Q: What does rigid-ion Morse (force field) give for TiGeO4 [Cmmm, No. 65] (-1.6% biaxial strain in the (001) plane)?
A: The volume is 10 Å³/atom.

Q: What does PET-MAD-S 1.6+D3(BJ) (machine-learned potential) give for Sn4ZrS2Se8 [P-3m1, No. 164] (at 6 GPa)?
A: The volume is 22 Å³/atom.

Q: What does optB88-vdW give for the calcium strontium hafnium oxide CaSrHf2O6 [P4/mmm, No. 123] (at 10 GPa)?
A: The volume is 13 Å³/atom.

Q: What does GGA-PBEsol give for the cesium potassium tin chloride CsKSn2Cl6 [P4/mmm, No. 123]?
A: The volume is 33 Å³/atom.